Relaxed structures from a DFT study of interstitial Li at the threading mixed (a+c) dislocation in AlN (P63mc)

They can include metastable forms and reference structures, such as a clean host or a free molecule. Learned potentials proposed many of the starting structures, and made any amorphous part.

The defect in the dipole's cell (Al336LiN336, charge -1), relaxed in r2SCAN:
673
Lattice="18.421 -18.8895 1.8583 18.7425 18.8895 -2.6399 0 0 9.9566" pbc="T T T"
N 21.324 8.984 -1.517
N 22.91 11.657 -1.531
Al 27.488 7.234 -1.403
N 16.745 11.734 -1.439
N 19.855 11.698 -1.4
Al 25.942 9.857 -1.261
N 18.54 14.422 -1.185
N 21.597 14.378 -1.25
N 15.459 14.468 -1.194
Al 24.437 7.209 -1.078
Al 13.513 9.952 -1.149
Al 26.072 4.575 -1.047
Al 15.114 7.214 -0.996
Al 22.881 9.875 -0.989
Al 24.472 12.524 -1.005
Al 23.035 4.523 -0.851
Al 18.262 7.22 -0.88
Al 21.369 7.206 -0.908
Al 16.667 9.924 -0.921
Al 19.794 9.899 -0.875
Al 15.183 12.647 -0.865
N 20.424 17.105 -0.934
N 17.347 17.165 -0.894
Al 27.887 2.003 -0.763
Al 16.832 4.525 -0.801
Al 19.955 4.524 -0.776
Al 18.321 12.605 -0.754
Al 21.421 12.574 -0.798
Al 24.84 1.847 -0.701
Al 34.532 1.017 -0.584
Al 31.439 1.204 -0.609
Al 18.673 1.827 -0.592
Al 21.761 1.822 -0.625
Al 17.021 15.334 -0.502
Al 20.111 15.289 -0.53
N 31.823 4.626 -0.302
Al 18.93 18.013 -0.226
Al 9.447 0.462 -0.07
Al 33.4 3.694 -0.072
N 7.095 4.413 -0.014
Al 28.724 -3.531 0.074
Al 6.564 0.785 0.065
Al 3.512 0.873 0.084
Al 13.177 -3.677 0.235
N 8.827 7.087 0.293
N 30.56 -4.249 0.429
Al 5.432 3.54 0.396
N 29.014 4.593 0.364
N 10.388 9.883 0.432
N 10.38 4.271 0.481
N 27.447 7.237 0.473
Al 30.42 -6.165 0.575
N 8.732 -4.667 0.643
Al 8.624 3.441 0.604
N 11.965 7.116 0.65
N 25.905 9.878 0.622
Al 11.768 -6.371 0.714
Al 7.19 6.206 0.696
N 7.183 -7.277 0.802
Al 30.566 3.748 0.818
N 26.062 4.55 0.834
N 24.421 7.209 0.809
N 13.529 9.933 0.77
Al 29.024 6.375 0.893
N 15.131 7.197 0.917
N 22.859 9.889 0.903
N 24.423 12.562 0.882
Al 10.259 -9.021 0.985
Al 10.282 -3.867 1.01
N 32.699 -1.539 0.998
N 13.677 4.418 0.961
N 23.042 4.512 1.041
Al 10.364 6.132 1.039
N 18.272 7.215 1.024
N 21.369 7.205 0.988
Al 27.476 8.998 1.045
N 16.674 9.931 0.987
N 19.788 9.909 1.024
N 15.165 12.663 1.04
Al 32.288 -3.432 1.086
N 27.928 1.925 1.113
N 16.852 4.503 1.106
N 19.971 4.512 1.124
N 18.301 12.625 1.149
N 21.387 12.6 1.098
Al 8.752 -6.413 1.213
N 5.844 -4.576 1.183
N 24.852 1.831 1.198
Al 11.935 8.983 1.19
N 29.568 -0.597 1.297
N 34.496 1.061 1.321
N 31.37 1.447 1.257
N 12.498 1.621 1.326
N 15.599 1.772 1.307
N 18.691 1.809 1.31
N 21.775 1.809 1.276
Al 25.986 6.339 1.31
N 26.608 -0.82 1.414
Al 27.62 3.716 1.397
Al 13.556 6.271 1.417
Al 24.413 8.984 1.379
Al 13.513 11.784 1.382
N 20.052 15.329 1.366
N 16.952 15.371 1.39
N 7.807 -1.967 1.508
N 20.495 -0.899 1.503
N 23.566 -0.892 1.467
Al 12.155 3.453 1.536
Al 22.927 6.309 1.543
Al 15.077 9.035 1.47
N 4.75 -1.833 1.626
N 11.317 -1.329 1.632
N 14.342 -0.987 1.63
N 17.42 -0.91 1.554
Al 24.607 3.634 1.628
Al 16.712 6.326 1.599
Al 19.837 6.319 1.635
Al 18.222 9.023 1.598
Al 21.335 8.994 1.565
Al 16.694 11.74 1.643
Al 22.919 11.654 1.558
N 22.322 -14.389 1.718
N 19.205 -14.334 1.742
Al 7.399 -3.747 1.742
N 19.211 -3.608 1.73
N 22.285 -3.612 1.684
N 25.367 -3.591 1.679
Al 34.294 -0.792 1.689
Al 15.316 3.595 1.712
Al 21.542 3.617 1.74
Al 19.836 11.693 1.679
N 18.885 18.061 1.669
Al 31.331 -0.582 1.791
N 9.418 0.491 1.793
Al 26.44 0.992 1.849
Al 18.444 3.623 1.767
N 33.37 3.794 1.801
Al 21.565 14.36 1.833
Al 15.25 14.485 1.773
N 16.137 -14.275 1.903
N 20.921 -11.689 1.871
N 24.067 -11.745 1.923
N 19.413 -8.996 1.949
N 22.529 -9.028 1.914
N 17.825 -6.308 1.949
N 20.913 -6.318 1.85
N 24.03 -6.33 1.869
N 16.157 -3.628 1.854
N 28.462 -3.48 1.933
Al 23.353 0.921 1.905
Al 29.526 1.248 1.9
Al 18.471 14.4 1.88
Al 18.862 -17.97 1.982
N 17.821 -11.65 1.975
N 25.67 -9.051 2.026
N 27.173 -6.313 2.004
Al 4.418 -3.641 2.005
N 6.57 0.822 1.955
Al 14.122 0.845 2.005
N 3.524 0.901 1.982
Al 17.186 0.907 1.979
Al 20.267 0.913 1.953
N 16.329 -8.985 2.129
N 13.148 -3.755 2.101
Al 22.067 -1.798 2.141
Al 25.146 -1.771 2.116
Al 28.198 -1.638 2.072
Al 33.02 2.007 2.085
Al 20.387 17.079 2.138
Al 20.732 -15.295 2.229
N 14.77 -6.341 2.182
Al 18.995 -1.797 2.187
Al 11.177 0.532 2.177
Al 17.308 17.126 2.177
Al 17.665 -15.249 2.319
N 14.751 -11.624 2.255
Al 20.774 -4.508 2.345
Al 23.859 -4.505 2.334
Al 15.934 -1.818 2.274
Al 9.487 -1.47 2.336
Al 6.357 -1.013 2.293
N 5.452 3.573 2.303
Al 22.466 -12.62 2.424
Al 17.719 -4.505 2.439
Al 26.936 -4.475 2.375
Al 12.895 -1.964 2.395
Al 3.264 -0.921 2.363
Al 19.366 -12.581 2.457
Al 20.969 -9.906 2.502
Al 24.088 -9.94 2.538
N 13.261 -8.978 2.451
Al 19.387 -7.203 2.51
Al 22.481 -7.219 2.465
N 30.389 -6.261 2.46
N 8.636 3.442 2.494
Al 17.889 -9.883 2.617
Al 25.615 -7.22 2.553
N 11.717 -6.344 2.592
Al 14.711 -4.55 2.65
N 30.427 3.763 2.601
N 7.212 6.219 2.605
Al 16.309 -12.543 2.652
N 11.72 -11.609 2.673
Al 27.234 -9.958 2.73
Al 16.334 -7.206 2.687
Al 8.197 1.603 2.655
Al 5.118 1.745 2.67
Al 2.035 1.802 2.684
Al 28.774 -7.156 2.832
Al 30.31 -4.34 2.78
N 10.153 -3.662 2.78
Al 31.976 4.65 2.832
N 28.949 6.389 2.767
Al 14.831 -9.865 2.881
N 10.208 -9 2.864
N 27.424 8.988 2.929
Al 13.277 -12.517 3.038
Al 13.294 -7.212 3.013
N 32.167 -3.447 3.027
N 10.417 6.128 2.962
N 8.695 -6.362 3.091
Al 11.707 -4.556 3.109
Al 7.097 4.377 3.05
N 11.966 8.972 3.108
N 25.932 6.312 3.198
Al 11.788 -9.863 3.273
N 27.524 3.657 3.262
N 13.585 6.254 3.327
N 24.377 8.968 3.267
N 13.535 11.838 3.28
N 12.143 3.457 3.43
Al 29.055 4.653 3.433
N 22.889 6.286 3.438
Al 8.798 7.085 3.357
N 15.094 9.04 3.379
N 22.907 11.658 3.448
Al 10.267 -7.251 3.458
N 24.544 3.602 3.519
N 16.71 6.312 3.504
N 19.815 6.303 3.536
N 18.223 9.024 3.501
N 21.319 8.987 3.461
Al 10.352 9.904 3.51
N 7.297 -3.662 3.607
N 34.248 -0.769 3.569
N 31.328 -0.578 3.64
N 15.297 3.571 3.619
N 21.496 3.588 3.639
Al 10.422 4.309 3.567
Al 27.479 7.249 3.574
N 19.847 11.702 3.578
N 16.714 11.769 3.552
N 18.412 3.597 3.671
Al 11.948 7.146 3.711
Al 25.937 9.861 3.716
N 21.595 14.379 3.725
N 15.387 14.579 3.729
Al 8.847 -4.625 3.762
N 23.306 0.893 3.809
N 26.404 0.979 3.754
N 29.508 1.211 3.784
Al 13.491 9.99 3.833
N 18.534 14.426 3.779
N 18.864 -17.94 3.883
Al 7.227 -7.26 3.899
N 4.348 -3.594 3.895
N 28.111 -1.641 3.931
N 14.096 0.808 3.9
N 17.151 0.873 3.878
N 20.223 0.883 3.854
Al 26.063 4.575 3.926
Al 24.433 7.211 3.899
N 22.015 -1.826 4.043
N 25.09 -1.794 4.025
N 32.993 2.035 3.964
Al 13.653 4.47 4.022
Al 15.108 7.228 3.981
Al 22.878 9.876 3.989
Al 24.469 12.526 3.973
N 20.432 17.108 4.039
N 20.745 -15.269 4.131
N 18.947 -1.829 4.086
Al 32.65 -1.73 4.081
N 11.157 0.56 4.051
Al 23.028 4.526 4.127
Al 18.256 7.228 4.098
Al 21.365 7.208 4.07
Al 16.651 9.945 4.055
Al 19.789 9.903 4.102
Al 15.142 12.731 4.103
N 17.376 17.181 4.08
N 17.663 -15.219 4.212
N 20.72 -4.534 4.244
N 23.781 -4.535 4.238
N 26.768 -4.542 4.25
N 15.89 -1.857 4.169
N 9.433 -1.373 4.237
N 6.301 -0.958 4.194
Al 27.914 1.994 4.209
Al 16.829 4.53 4.176
Al 19.951 4.528 4.202
Al 18.314 12.614 4.225
Al 21.418 12.575 4.179
N 22.473 -12.601 4.326
Al 5.85 -4.596 4.281
N 17.667 -4.534 4.331
N 12.875 -2.019 4.272
N 3.211 -0.872 4.261
Al 31.364 1.184 4.341
Al 24.827 1.863 4.283
N 19.362 -12.563 4.352
N 20.957 -9.903 4.401
N 24.087 -9.943 4.445
N 19.354 -7.214 4.405
N 22.453 -7.235 4.366
Al 29.584 -0.652 4.391
Al 34.484 0.966 4.372
Al 12.5 1.692 4.395
Al 15.582 1.806 4.381
Al 18.668 1.83 4.387
Al 21.751 1.827 4.355
Al 20.114 15.292 4.441
N 16.294 -12.513 4.537
N 17.866 -9.876 4.508
N 25.589 -7.25 4.462
N 14.645 -4.585 4.532
Al 23.536 -0.871 4.548
Al 26.579 -0.773 4.512
N 8.147 1.665 4.545
Al 17.041 15.353 4.452
Al 17.375 -17.034 4.611
N 27.248 -9.978 4.647
N 16.289 -7.215 4.575
N 29.814 -4.383 4.589
Al 28.188 -3.467 4.625
Al 7.751 -2.04 4.606
Al 17.403 -0.884 4.633
Al 20.471 -0.88 4.584
N 1.992 1.847 4.582
N 5.078 1.793 4.568
N 28.747 -7.19 4.737
Al 4.713 -1.863 4.703
Al 11.289 -1.204 4.727
Al 14.329 -0.941 4.706
N 31.945 4.745 4.686
Al 19.243 -14.373 4.824
Al 22.341 -14.419 4.793
N 14.797 -9.854 4.764
Al 19.193 -3.59 4.813
Al 22.244 -3.596 4.769
Al 25.281 -3.576 4.796
Al 18.952 18.02 4.755
N 13.251 -12.477 4.913
Al 20.938 -11.703 4.95
N 13.236 -7.234 4.895
Al 20.905 -6.307 4.927
Al 24.004 -6.317 4.937
Al 16.156 -3.6 4.94
Al 9.445 0.462 4.909
Al 33.423 3.685 4.906
Al 16.209 -14.311 4.996
Al 24.064 -11.756 4.993
Al 19.429 -8.993 5.031
Al 22.526 -9.026 4.99
Al 17.834 -6.292 5.033
N 11.621 -4.633 4.976
Al 6.56 0.784 5.043
N 7.095 4.414 4.965
Al 17.865 -11.661 5.063
Al 25.651 -9.047 5.097
Al 27.12 -6.273 5.085
Al 3.503 0.871 5.061
N 11.74 -9.871 5.153
Al 16.366 -8.974 5.216
Al 13.175 -3.675 5.213
Al 14.826 -11.618 5.339
N 10.208 -7.277 5.336
Al 14.794 -6.317 5.276
N 28.956 4.707 5.29
N 8.828 7.09 5.274
Al 5.432 3.54 5.374
N 10.386 9.893 5.424
Al 13.311 -8.98 5.545
Al 30.264 -6.116 5.48
N 10.38 4.272 5.46
N 27.431 7.271 5.456
N 8.73 -4.665 5.621
Al 8.624 3.442 5.583
Al 30.564 4.031 5.605
N 11.967 7.12 5.628
N 25.898 9.889 5.601
Al 11.768 -6.369 5.691
Al 7.191 6.208 5.676
N 13.54 9.939 5.745
Al 11.785 -11.616 5.768
N 7.18 -7.273 5.779
N 26.051 4.568 5.808
N 24.414 7.215 5.786
N 13.677 4.419 5.939
Al 29.01 6.446 5.875
N 15.132 7.198 5.893
N 22.858 9.89 5.881
N 24.424 12.565 5.86
Al 10.255 -9.016 5.959
Al 10.28 -3.866 5.986
N 32.785 -1.478 5.994
N 23.042 4.514 6.02
Al 10.366 6.135 6.017
N 18.272 7.214 6.001
N 21.367 7.204 5.966
Al 27.47 9.023 6.028
N 16.676 9.932 5.961
N 19.79 9.906 6.002
N 15.191 12.718 6.016
Al 30.104 -3.296 6.118
N 29.764 -1.216 6.146
N 28.029 1.976 6.107
N 16.853 4.503 6.084
N 19.971 4.512 6.102
N 18.318 12.627 6.129
N 21.394 12.6 6.076
Al 8.749 -6.411 6.19
N 5.843 -4.574 6.161
N 31.376 1.314 6.247
N 24.878 1.842 6.182
Al 11.941 8.991 6.162
N 34.534 1.078 6.27
N 12.499 1.621 6.304
N 15.6 1.772 6.285
N 18.693 1.809 6.289
N 21.783 1.81 6.256
Al 25.979 6.354 6.287
Al 13.506 11.808 6.317
N 20.1 15.334 6.34
N 23.57 -0.887 6.446
N 26.63 -0.776 6.407
Al 27.621 3.768 6.352
Al 13.557 6.273 6.394
Al 15.08 9.035 6.446
Al 24.411 8.988 6.357
N 17.096 15.388 6.355
N 17.328 -16.994 6.503
N 28.266 -3.41 6.544
N 7.808 -1.966 6.485
N 17.421 -0.909 6.533
N 20.497 -0.898 6.484
Al 12.156 3.454 6.514
Al 22.926 6.311 6.522
Al 21.336 8.993 6.543
Al 22.923 11.653 6.537
Al 32.516 -3.257 6.575
N 4.752 -1.832 6.603
N 11.318 -1.328 6.609
N 14.343 -0.986 6.608
Al 24.61 3.642 6.609
Al 16.713 6.326 6.577
Al 19.837 6.319 6.613
Al 18.224 9.022 6.574
Al 16.704 11.736 6.607
N 22.321 -14.39 6.697
N 19.205 -14.341 6.719
Al 7.399 -3.746 6.72
N 19.21 -3.606 6.711
N 22.282 -3.61 6.671
N 25.362 -3.584 6.7
Al 34.355 -0.747 6.669
Al 15.317 3.595 6.691
Al 18.445 3.623 6.746
Al 21.544 3.617 6.719
Al 19.845 11.686 6.657
N 18.921 18.072 6.652
N 20.922 -11.691 6.85
N 20.913 -6.317 6.829
N 24.027 -6.327 6.844
N 16.158 -3.626 6.833
Al 31.329 -0.562 6.763
N 9.418 0.493 6.772
Al 26.506 1.031 6.825
N 33.37 3.753 6.778
Al 21.593 14.357 6.812
N 16.153 -14.277 6.88
N 24.069 -11.744 6.902
N 19.416 -8.994 6.928
N 22.53 -9.027 6.894
N 17.829 -6.304 6.927
N 6.571 0.823 6.933
Al 20.273 0.914 6.932
Al 23.372 0.926 6.883
Al 18.552 14.396 6.867
Al 15.511 14.486 6.877
Al 18.844 -17.978 6.957
N 17.829 -11.648 6.955
N 25.672 -9.044 7.008
N 27.17 -6.279 7
Al 4.418 -3.64 6.981
Al 28.19 -1.66 7.043
Al 14.123 0.846 6.983
N 3.528 0.903 6.959
Al 17.188 0.908 6.958
Al 33.043 1.957 7.033
N 16.341 -8.973 7.106
N 13.15 -3.752 7.079
Al 22.074 -1.794 7.124
Al 25.162 -1.753 7.097
Al 29.75 1.893 7.052
Al 20.41 17.079 7.12
Al 20.731 -15.298 7.207
N 14.783 -11.587 7.224
N 14.774 -6.336 7.16
Al 18.997 -1.795 7.167
Al 11.177 0.532 7.155
Al 17.354 17.139 7.158
Al 17.665 -15.265 7.293
Al 20.776 -4.507 7.327
Al 23.868 -4.504 7.323
Al 15.935 -1.816 7.252
Al 9.489 -1.471 7.315
Al 6.359 -1.011 7.271
Al 3.27 -0.919 7.34
N 5.453 3.576 7.281
Al 19.369 -12.585 7.435
Al 22.467 -12.62 7.403
N 13.27 -8.967 7.43
Al 22.484 -7.217 7.442
N 30.404 -6.235 7.385
Al 17.721 -4.502 7.418
Al 27.033 -4.438 7.402
Al 12.895 -1.963 7.373
N 30.387 3.691 7.382
Al 20.971 -9.907 7.481
Al 24.091 -9.936 7.517
Al 19.389 -7.201 7.487
Al 25.624 -7.206 7.525
N 8.637 3.444 7.472
Al 16.317 -12.542 7.626
Al 17.893 -9.882 7.594
N 11.719 -6.34 7.57
Al 14.712 -4.547 7.628
Al 8.198 1.604 7.633
Al 5.12 1.747 7.648
N 7.216 6.225 7.585
N 11.734 -11.584 7.653
Al 27.238 -9.949 7.713
Al 16.339 -7.198 7.666
Al 2.043 1.805 7.662
N 10.207 -8.99 7.841
Al 28.83 -7.109 7.797
N 10.155 -3.658 7.757
Al 31.963 4.568 7.791
N 28.966 6.35 7.757
Al 14.846 -9.843 7.86
N 10.418 6.129 7.94
N 27.43 8.979 7.91
Al 13.323 -12.437 8.029
Al 13.297 -7.204 7.991
Al 7.098 4.38 8.028
N 8.696 -6.358 8.069
Al 11.709 -4.552 8.086
N 11.98 8.964 8.082
Al 11.792 -9.841 8.248
N 27.541 3.668 8.232
N 25.935 6.309 8.174
N 24.38 8.967 8.246
N 13.587 6.25 8.306
Al 8.803 7.092 8.334
N 13.595 11.779 8.257
Al 10.268 -7.243 8.436
Li 31.024 -4.376 8.423
N 32.635 -3.23 8.4
N 12.142 3.456 8.408
N 22.893 6.284 8.417
N 15.111 9.018 8.358
N 24.556 3.596 8.501
Al 10.421 4.308 8.544
Al 29.095 4.62 8.46
N 16.715 6.305 8.483
N 19.82 6.298 8.514
N 18.234 9.012 8.478
Al 10.381 9.916 8.476
N 7.303 -3.66 8.585
N 34.347 -0.671 8.558
N 31.346 -0.524 8.637
N 15.299 3.569 8.598
N 18.416 3.594 8.65
N 21.502 3.585 8.618
Al 8.851 -4.622 8.739
N 26.43 0.957 8.724
Al 11.95 7.141 8.688
N 20.23 0.879 8.833
N 23.319 0.885 8.784
N 29.561 1.331 8.798
N 18.875 -17.934 8.859
Al 7.227 -7.253 8.878
N 4.364 -3.592 8.872
N 14.097 0.807 8.879
N 17.154 0.871 8.857
N 33.031 2.045 8.922
N 22.043 -1.828 9.024
N 25.146 -1.795 8.997
N 28.265 -1.708 8.952
N 11.159 0.559 9.029
Al 13.653 4.467 9.001
N 20.747 -15.265 9.109
N 15.894 -1.859 9.148
N 18.958 -1.831 9.065
Al 32.775 -1.557 9.079
N 17.666 -15.215 9.187
N 20.754 -4.531 9.225
N 23.882 -4.526 9.225
N 9.436 -1.373 9.216
N 6.307 -0.956 9.172
N 3.225 -0.868 9.239
N 19.362 -12.561 9.331
N 22.475 -12.596 9.305
N 22.473 -7.224 9.346
Al 5.859 -4.595 9.26
N 17.678 -4.535 9.311
N 27.132 -4.453 9.34
N 12.877 -2.021 9.251
N 20.96 -9.898 9.38
N 24.097 -9.931 9.424
N 19.36 -7.213 9.383
N 25.632 -7.218 9.439
Al 29.609 -0.547 9.366
Al 12.502 1.691 9.374
Al 15.585 1.804 9.36
N 16.285 -12.524 9.513
N 17.864 -9.879 9.486
N 14.648 -4.587 9.511
Al 23.573 -0.879 9.525
Al 26.656 -0.819 9.485
N 8.15 1.666 9.524
N 5.083 1.794 9.546
Al 17.391 -17.025 9.587
N 27.262 -9.96 9.629
N 16.289 -7.221 9.555
Al 7.755 -2.04 9.585
Al 17.41 -0.886 9.611
Al 20.488 -0.885 9.561
N 2.004 1.852 9.561
N 14.791 -9.874 9.748
N 28.846 -7.139 9.729
Al 22.299 -3.6 9.741
Al 25.438 -3.571 9.745
Al 4.723 -1.863 9.682
Al 11.291 -1.205 9.706
Al 14.332 -0.943 9.685
Al 19.243 -14.37 9.802
Al 22.343 -14.416 9.771
Al 19.21 -3.593 9.79
N 13.238 -12.53 9.907
Al 20.938 -11.7 9.928
N 13.236 -7.24 9.874
Al 20.915 -6.306 9.906
Al 24.032 -6.312 9.92
Al 16.162 -3.602 9.919
Al 16.2 -14.325 9.971
Al 17.859 -11.666 10.04
Al 24.067 -11.749 9.971
Al 19.428 -8.993 10.009
Al 22.531 -9.02 9.968
Al 17.836 -6.296 10.012
N 11.622 -4.634 9.954
N 11.741 -9.884 10.129
Al 25.664 -9.032 10.074
Al 27.195 -6.274 10.06
Al 16.361 -8.983 10.198
Al 14.816 -11.644 10.331
N 10.21 -7.282 10.315
Al 14.794 -6.32 10.256
Al 13.309 -8.987 10.526
Al 11.789 -11.627 10.756
N 17.359 -16.968 11.487
